Computed values

With r²SCAN, we obtain for SrYNi2Ge4 in Amm2 a bulk elastic modulus of 92 GPa.

Calculations on W4Mo5 in I4/mmm with r²SCAN yield a bulk elastic modulus of 295 GPa.

With r2SCAN+U, we obtain for Cr2UO6 in P-31m a bulk elastic modulus of 219 GPa.

With r²SCAN, we obtain for Y5S6 in C2/m a bulk elastic modulus of 78 GPa.